Simulation summary

Pt segregated at the Σ3 (112)[1-10] symmetric tilt grain boundary in fcc Cu, 1 solute atom per 0.63 nm²
functional: r2SCAN meta-GGA
remark: not checked against measurements
free-surface segregation energy, ΔE<sub>seg</sub>^FS, relative to substitutional solute in bulk Cu, with the solute where cleavage leaves it (negative = segregation favored): -0.05 eV